With PBEsol+U, we obtain for ZrCrSb (Pnma) (+1.6% uniaxial strain along [010], other dimensions held) a net magnetic moment of 0.00 μB per atom.

Calculations on Mg₂Hf₂Sc (I4/mmm) with PET-OMat-S (machine-learned potential) yield a lowest optical phonon at the zone centre (negative if imaginary) of 65.57 cm⁻¹.

Calculations on VPt₇ (Fm3̄m) (pressure: 4 GPa) with optPBE-vdW yield a volume of 15.3 Å³ per atom.

Calculations on pyrochlore scandium disilicate ([001], [110] shear strain component = +6.75%) with r²SCAN yield a theoretical band gap of 4.07 eV.

With PET-OMat-S (machine-learned potential), we obtain for MgZn₂SeTe₂ (P3m1) a lowest optical phonon at the zone centre (negative if imaginary) of 36.05 cm⁻¹.

With r²SCAN, we obtain for NiIn₄Ag (P4/mmm) (biaxially strained by +0.5% in the (001) plane) a theoretical band gap of 0.00 eV.

Calculations on Sr₂VNbO₆ (C2/m) (spin-paired calculation) with v2-sregTM yield a density of states within about 0.4 eV of the Fermi level of 0.373 states/eV per atom.

Calculations on Pb₂TaO₄ (I4/mmm) with r²SCAN yield a density of 10.27 g/cm³, a mean distance to the nearest neighbour of 2.142 Å, a lattice constant a of 3.982 Å, a lattice constant c of 13.44 Å and a mean distance from the Pb site to its 9 nearest neighbours of 2.856 Å.

Calculations on Mo₃CrN₄ (R3̄m) with WC (remark: doubtful) yield a net magnetic moment of 0.34 μB per atom.

With PET-OMat-S (machine-learned potential), we obtain for B₂Al₂AsSb₃ (Fmm2) a bulk modulus of 71 GPa.

Calculations on MnAgIn2Te4 (I-42m) (+1.5% biaxial strain in the (001) plane) with HSEsol yield a net magnetic moment of 0.51 μB per atom.

Experiment gives Cr3C2 (Pnma) a band gap of 0 eV (metallic, no gap). With rSCAN, we obtain for chrome carbide (P4/mbm) a theoretical band gap of 0.00 eV.

With r²SCAN, we obtain for D022 niobium trialuminide (I4/mmm) (biaxially strained by -2% in the (110) plane) a volume of 15.2 Å³ per atom.

Calculations on Pb₅ZnSe₆ (C2/m) (+3% [001] uniaxial strain) with HSE06 yield a theoretical band gap of 1.02 eV.

Calculations on PdAu₄ (Immm) with GGA-PBEsol yield a density of states within about 0.2 eV of the Fermi level of 0.314 states/eV per atom, a shear modulus (Hill average) of 28.56 GPa, a Young's modulus (Hill average) of 81.41 GPa, a Poisson's ratio (Hill average) of 0.425, a longitudinal speed of sound in a polycrystal of 3.487 km/s and a transverse speed of sound in a polycrystal of 1.258 km/s.

With BEEF-vdW, we obtain for Nb₃W₃Mo₂ (Cmm2) (+3% [100] uniaxial strain) a density of states within about 0.2 eV of the Fermi level of 0.602 states/eV per atom.

With HSE06, we obtain for CuGaSTe (Cc) a theoretical band gap of 1.64 eV.

Calculations on RbLiH₂Br₂Cl₂ (C2) (C2 site ordering, fraction of unlike pairs = 22%) with r²SCAN yield a formation energy of -1.26 eV per atom.

With HSE06, we obtain for V₂WO₈ (P1) (P1 site ordering, fraction of unlike pairs = 30%) a theoretical band gap of 2.32 eV.

With GGA-PBEsol, we obtain for monoclinic Cu2GeS3 (Cc) (-3% biaxial strain in the (100) plane, other dimensions held) (remark: doubtful: two programs disagree under PBEsol) an energy relative to the unstrained cell of 22.74 meV/atom.

Calculations on Cr₃Pt₁₂Al (P4/mmm) with PET-OMat-S (machine-learned potential) yield a shear modulus (Hill average) of 81.19 GPa, a Young's modulus (Hill average) of 215.0 GPa, an elastic constant C11 of 280.3 GPa, an elastic constant C12 of 164.5 GPa, an elastic constant C13 of 165.7 GPa and an elastic constant C33 of 283.9 GPa.

With HSE06, we obtain for ZnIn₂GeO₆ (R3) a formation energy of -1.64 eV per atom.

With r²SCAN, we obtain for La3RhCd3Sn2 (P-62m) (on the lattice of La3RhIn3Sn2) a density of states within about 0.2 eV of the Fermi level of 0.597 states/eV per atom.

Calculations on TlInB₂O₆ (R3̄) (biaxially strained by -3% in the (112̄0) plane) with r²SCAN yield a volume of 10.7 Å³ per atom.

Calculations on TaNbN₂ (Imm2) with HSE06@PBE yield a theoretical band gap of 0.86 eV.

With revTPSS, we obtain for MoNbC₂ (P6̄m2) (pressure: 5 GPa) a density of states within about 0.2 eV of the Fermi level of 0.417 states/eV per atom and a mean Fermi velocity of 4.308 10⁵ m/s.

Calculations on C₈H₆As₂O₂Te₄ (P1̄) (pressure: 1.5 GPa) with HSE06+D3(BJ) yield a volume of 14.3 Å³ per atom.

With HSE06, we obtain for BaMgTe₂ (P4/mmm) a mean electron effective mass of 0.19 electron masses.

Calculations on RuAg₆Pd₂ (Immm) with PET-OMat-S (machine-learned potential) yield a lowest optical phonon at the zone centre (negative if imaginary) of 95.39 cm⁻¹.

Calculations on BiCrBr₆ (C2) with r2SCAN+rVV10 yield a formation energy of -1.16 eV per atom.

With SCAN+rVV10, we obtain for Hf₆Zn₄InPb (I4/mmm) a density of states within about 0.4 eV of the Fermi level of 0.702 states/eV per atom.

With GFN1-xTB (tight binding), we obtain for BeSe₂ (Pnnm) (pressure: 4 GPa) a volume of 16.4 Å³ per atom.